zinc-blende BAs, Br-for-As substitution by HSE06 => distance from the Br atom to its nearest neighbour, B (charge +2) 2.26 Å, displacement of the Br atom from the lattice site (charge +2) 0.05 Å, distance from the Br atom to its nearest neighbour, B (charge +1) 2.19 Å, displacement of the Br atom from the lattice site (charge +1) 0.07 Å